First-principles data

r2SCAN run on the bcc Mo(110) / 7.2 C atoms per nm² / hcp Ru(0001) junction, listed from the bottom up, matched at 14:15 surface cells, strained by up to 1.4%, each crystal's close-packed rows turned from the last one's by 11° (remark: an idealized interface; a lower structure may exist) finished: σ_Bader(C) = -10.9 e/nm²
r2SCAN run on CsCl-type RuAl(110)/3.2 C atoms per nm²/CsCl-type RuAl(110) junction, layers listed bottom to top, close-packed directions aligned (remark: an idealized interface; a lower structure may exist) finished: σ_Bader(C) = -5.1 e/nm²
r2SCAN run on the fcc Cu(001) / 7 C atoms per nm² / fcc Cu(001) junction, listed from the bottom up, close-packed rows parallel (remark: an idealized interface) finished: σ_Bader(C) = -3.6 e/nm²